Computed values

## NbS3-I in P-1
r²SCAN+rVV10 results
E_form: -1.0 eV per atom

## Sn(NH3)2Br2 in Imm2, start: r²SCAN
G0W0 from r²SCAN results
minimum direct G0W0 band gap (r2SCAN starting point): 3.87 eV
smallest vertical gap minus band gap by single-shot GW on r2SCAN orbitals: 0.00 eV